DFT results

Calculations on MnS (R-3m) with RPBE yield a maximum local spin moment of 3.997 Bohr magnetons. When MnS (α, Fm-3m) is measured, the ordered moment is 5 μB (for Mn, low temperature, neutron diffraction).